Computed values

Calculations on SnAt2 (P63mc) with HSE06 yield an average electron effective mass of 0.20 m₀. Calculations on InAlSe2 (11-20) (R3m, no. 160) (3.7 Å thick film) with PBEsol yield an average nearest-neighbor distance of 2.595 Å, a film thickness measured between the outermost atomic centers of 2.343 Å and a minimum atomic pair distance r_min of 2.428 Å. Calculations on the (11-20) surface of InAl3As2Sb2 (R3m) (8.5 Å film) with HSE06 yield an average nearest-neighbor distance of 2.546 Å, a film thickness measured between the outermost atomic centers of 7.162 Å and a minimum atomic pair distance r_min of 2.433 Å. With HSE06, we obtain for Cd6SO5 (R3, no. 146) a calculated energy gap of 1.23 eV.